Computed values

[rev-vdW-DF2] unmodified Cu2O (111) surface, ordered monolayer of the carboxylic acid C11H5F17O2 (R-COOH → RCOO* + H*, R = 1H,1H,2H,2H-perfluorodecyl, H* on a surface anion), 1.61 molecules per nm², 1 per cell (remark: not checked against measurements; a non-stoichiometric surface may be more stable; protons moved, so the layer isn't quite the equation's product; includes a rearrangement of the surface; the reference surface relaxed to a lower form): SAM formation energy per molecule vs the unfunctionalized surface and gas-phase precursor (negative if exothermic) = -2.13 eV, monolayer formation energy per unit area from the uncoated surface and the gas (negative if favourable) = -3.4 eV/nm²
[rev-vdW-DF2] unmodified copper (111), ordered monolayer of the phosphonic acid C10H6F17O3P (R-PO(OH)2 → RPO3* + H2, R = 1H,1H,2H,2H-perfluorodecyl), 2.6 molecules per nm², 1 per cell (remark: not checked against measurements): SAM formation energy per molecule vs the unfunctionalized surface and gas-phase precursor (negative if exothermic) = -1.10 eV, monolayer formation energy per unit area from the uncoated surface and the gas (negative if favourable) = -2.9 eV/nm², work function Φ of the uncoated substrate = 5.08 eV
[r2SCAN+rVV10 on rev-vdW-DF2 geometries] bare α-Al2O3(0001) slab, ordered monolayer of the amine C4H11N (R-NH2 → RNH2*, R = butyl), 2.56 molecules per nm², 1 per cell (remark: not checked against measurements): SAM formation energy per molecule vs the unfunctionalized surface and gas-phase precursor (negative if exothermic) = -2.39 eV
[r2SCAN+rVV10 on rev-vdW-DF2 geometries] pristine anatase TiO2(101), ordered monolayer of the phosphonic acid C18H39O3P (R-PO(OH)2 → RPO3H* + H*, R = octadecyl, H* on a surface anion), 2.58 molecules per nm², 1 per cell (remark: not checked against measurements): SAM formation energy per molecule vs the unfunctionalized surface and gas-phase precursor (negative if exothermic) = -3.95 eV
[rev-vdW-DF2] unmodified cobalt (0001), ordered monolayer of the alkyne C10H18 (R-C≡CH → RCC* + ½ H2, R = octyl), 3.81 molecules per nm², 1 per cell (remark: not checked against measurements): SAM formation energy per molecule vs the unfunctionalized surface and gas-phase precursor (negative if exothermic) = -2.64 eV, monolayer formation energy per unit area from the uncoated surface and the gas (negative if favourable) = -10.1 eV/nm², work function Φ of the uncoated substrate = 5.22 eV
[BEEF-vdW on rev-vdW-DF2 geometries] unmodified gold (111), ordered monolayer of the thiol C6HF5S (R-SH → RS* + ½ H2, R = pentafluorophenyl), 2.75 molecules per nm², 1 per cell (remark: not checked against measurements; without the metal adatoms that real thiolates bind; without the herringbone reconstruction): SAM formation energy per molecule vs the unfunctionalized surface and gas-phase precursor (negative if exothermic) = -0.31 eV
[optB88-vdW on rev-vdW-DF2 geometries] unmodified ruthenium (0001), ordered monolayer of the carboxylic acid C9H18O2 (R-COOH → RCOO* + ½ H2, R = octyl), 4.54 molecules per nm², 2 per cell (remark: not checked against measurements): SAM formation energy per molecule vs the unfunctionalized surface and gas-phase precursor (negative if exothermic) = -2.32 eV
[BEEF-vdW on rev-vdW-DF2 geometries] bare (001)-oriented monoclinic HfO2 surface, ordered monolayer of the carboxylic acid C11H5F17O2 (R-COOH → RCOO* + H*, R = 1H,1H,2H,2H-perfluorodecyl, H* on a surface anion), 3.79 molecules per nm², 1 per cell (remark: not checked against measurements; includes a rearrangement of the surface): SAM formation energy per molecule vs the unfunctionalized surface and gas-phase precursor (negative if exothermic) = -2.62 eV